SrYLuF8 in C2/c by PET-MAD-S 1.6 (machine-learned potential) => volume 12.9 Å³/atom
Ni2RuGe4 in R-3m, No. 166 by PBEsol => density of states within about 0.2 eV of the Fermi level 0.495 states/eV per atom
SnPbSe2 in Amm2, No. 38, +2% [010] uniaxial strain by r2SCAN+rVV10 => theoretical band gap 0.71 eV
C6Al2Cl10N2S4 in P-1, No. 2, external pressure of 1.5 GPa by HISS => theoretical band gap 1.69 eV
CoNi7B4 in Amm2 by PBEsol => lattice constant a 6.952 Å, lattice constant b 4.199 Å, lattice constant c 6.962 Å, density 8.383 g/cm³, mean distance to the nearest neighbour 2.083 Å
AlW5 in C2/m by vdW-DF3-opt2 => density of states within about 0.2 eV of the Fermi level 0.530 states/eV per atom
MnLiAsO in Pmma, No. 51 by r2SCAN => reflectance at 589 nm 46.83 %, refractive index at 589 nm 3.321, extinction coefficient at 589 nm 2.513, refractive index at 193 nm 1.351, extinction coefficient at 193 nm 1.309
PbPdF6 in R-3m, No. 166 by PBEsol => shear modulus (Hill average) 18.12 GPa, Young's modulus (Hill average) 49.74 GPa, elastic constant C11 73.88 GPa, elastic constant C12 56.18 GPa, elastic constant C13 48.84 GPa
AuNi4Pt5 in P4/mmm, No. 123 by PET-OMat-S (machine-learned potential) => shear modulus (Hill average) 64.61 GPa, Young's modulus (Hill average) 175.3 GPa, elastic constant C11 326.0 GPa, elastic constant C12 140.3 GPa, elastic constant C13 168.8 GPa, elastic constant C33 238.2 GPa
Ga4AlNP4 in R3m, No. 160 by r2SCAN => hole mass (harmonic mean over directions) 0.269 m_e
PdNa2F3Cl in Amm2, No. 38 by PBEsol => lowest optical phonon at the zone centre (negative if imaginary) -42.19 cm⁻¹
SnCuLa3Se7 in P63, No. 173, biaxial ε_∥ = -1%, (0001) plane by PBEsol => volume 25.2 Å³/atom